Simulation summary

crystal, space group, system, theory, result
In₂Ga₄N₅As, "P3, No. 143", "neutral V(In) defect (4-fold site), 36-atom cell, from the pure elements", DFT (PBEsol), E_f 6.09 eV
SrPd₄Si₂, "P4₂/mnm, No. 136", -, PET-OMAD-S (machine-learned potential), bulk modulus 136 GPa